r²SCAN run on La₄GeN₂ (space group Cmcm) finished: Ge-site Vzz = 4.28 ×10²¹ V/m², quadrupole asymmetry parameter for germanium = 0.73, magnitude of the Ge quadrupole coupling constant = 20.3 MHz, highest-frequency Ge NQR line = 3.23 MHz, N-site Vzz = -1.36 ×10²¹ V/m², quadrupole asymmetry parameter for nitrogen = 0.02
r²SCAN run on PdCu₆Zn (space group P-6m2) finished: Pd-site Vzz = 0.78 ×10²¹ V/m², quadrupole asymmetry parameter for palladium = 0.00, magnitude of the Pd quadrupole coupling constant = 12.4 MHz, highest-frequency Pd NQR line = 3.71 MHz, Zn-site Vzz = 0.44 ×10²¹ V/m², quadrupole asymmetry parameter for zinc = 0.00
r²SCAN run on CdZnS₂ (space group Pna2₁) finished: Cd-site Vzz = -0.92 ×10²¹ V/m², quadrupole asymmetry parameter for cadmium = 0.97, Zn-site Vzz = 0.31 ×10²¹ V/m², quadrupole asymmetry parameter for zinc = 0.37, magnitude of the Zn quadrupole coupling constant = 0.926 MHz, highest-frequency Zn NQR line = 0.271 MHz
r2SCAN+rVV10 run on PdSiTe₄ (space group Cmc2₁) finished: Pd-site Vzz = 3.35 ×10²¹ V/m², quadrupole asymmetry parameter for palladium = 0.45, magnitude of the Pd quadrupole coupling constant = 53.4 MHz, highest-frequency Pd NQR line = 15.5 MHz, Si-site Vzz = -4.47 ×10²¹ V/m², quadrupole asymmetry parameter for silicon = 0.17
r²SCAN run on BaBiO₂Cl (space group Cmcm) finished: Ba-site Vzz = 3.03 ×10²¹ V/m², quadrupole asymmetry parameter for barium = 0.63, magnitude of the Ba quadrupole coupling constant = 17.3 MHz, highest-frequency Ba NQR line = 9.18 MHz, Bi-site Vzz = -42.1 ×10²¹ V/m², quadrupole asymmetry parameter for bismuth = 0.37
r²SCAN run on Zr₁₂TiAl₃ (space group P4/mmm) finished: Ti-site Vzz = -1.63 ×10²¹ V/m², quadrupole asymmetry parameter for titanium = 0.11, magnitude of the Ti quadrupole coupling constant = 9.74 MHz, highest-frequency Ti NQR line = 2.09 MHz
r²SCAN run on Ti₂Ni₂SnSb (space group I-42d) finished: Ti-site Vzz = 0.74 ×10²¹ V/m², quadrupole asymmetry parameter for titanium = 0.95, magnitude of the Ti quadrupole coupling constant = 4.39 MHz, highest-frequency Ti NQR line = 0.850 MHz, Ni-site Vzz = 0.91 ×10²¹ V/m², quadrupole asymmetry parameter for nickel = 0.91
r²SCAN run on Y₂Pd₂In₃ (space group C2/m) finished: Y-site Vzz = 3.20 ×10²¹ V/m², quadrupole asymmetry parameter for yttrium = 0.84, Pd-site Vzz = -4.13 ×10²¹ V/m², quadrupole asymmetry parameter for palladium = 0.95, magnitude of the Pd quadrupole coupling constant = 65.9 MHz, highest-frequency Pd NQR line = 17.6 MHz
r2SCAN+U run on MnFeSiO₄ (space group Pnma) finished: Mn-site Vzz = 4.68 ×10²¹ V/m², quadrupole asymmetry parameter for manganese = 0.49, magnitude of the Mn quadrupole coupling constant = 37.4 MHz, highest-frequency Mn NQR line = 10.8 MHz, Fe-site Vzz = 17.2 ×10²¹ V/m², quadrupole asymmetry parameter for iron = 0.42
r²SCAN run on CaRu2Ga2B (space group P4/mmm) finished: Ca-site Vzz = -2.63 ×10²¹ V/m², quadrupole asymmetry parameter for calcium = 0.00, magnitude of the Ca quadrupole coupling constant = 2.60 MHz, highest-frequency Ca NQR line = 0.556 MHz, Ru-site Vzz = 8.01 ×10²¹ V/m², quadrupole asymmetry parameter for ruthenium = 0.86
r2SCAN+U run on Na3Ni2SnO6 (space group P-1) finished: Sn-site Vzz = 6.85 ×10²¹ V/m², quadrupole asymmetry parameter for tin = 0.52
r²SCAN run on La₂O₂Se (space group I4/mmm) finished: La-site Vzz = 9.36 ×10²¹ V/m², quadrupole asymmetry parameter for lanthanum = 0.00, magnitude of the La quadrupole coupling constant = 46.6 MHz, highest-frequency La NQR line = 9.99 MHz, O-site Vzz = 0.80 ×10²¹ V/m², quadrupole asymmetry parameter for oxygen = 0.00
r²SCAN run on Ba₂Cu₄GaGe₃ (space group P-4m2) finished: Ba-site Vzz = 2.16 ×10²¹ V/m², quadrupole asymmetry parameter for barium = 0.62, magnitude of the Ba quadrupole coupling constant = 12.3 MHz, highest-frequency Ba NQR line = 6.53 MHz, Ga-site Vzz = -5.89 ×10²¹ V/m², quadrupole asymmetry parameter for gallium = 0.00
r²SCAN run on Sr₂RhTaO₆ (space group Fm-3m) finished: Sr-site Vzz = 0.00 ×10²¹ V/m², Rh-site Vzz = 0.00 ×10²¹ V/m², Ta-site Vzz = 0.00 ×10²¹ V/m², O-site Vzz = 7.06 ×10²¹ V/m², quadrupole asymmetry parameter for oxygen = 0.00, magnitude of the O quadrupole coupling constant = 4.37 MHz
r²SCAN run on VNi₂Ru (space group I-4m2) finished: V-site Vzz = -2.31 ×10²¹ V/m², quadrupole asymmetry parameter for vanadium = 0.00, magnitude of the V quadrupole coupling constant = 2.91 MHz, highest-frequency V NQR line = 0.624 MHz, Ru-site Vzz = 3.32 ×10²¹ V/m², quadrupole asymmetry parameter for ruthenium = 0.00
r²SCAN run on MgRuIn (space group Cmcm) finished: Mg-site Vzz = 0.47 ×10²¹ V/m², quadrupole asymmetry parameter for magnesium = 0.30, magnitude of the Mg quadrupole coupling constant = 2.27 MHz, highest-frequency Mg NQR line = 0.670 MHz, Ru-site Vzz = 4.50 ×10²¹ V/m², quadrupole asymmetry parameter for ruthenium = 0.17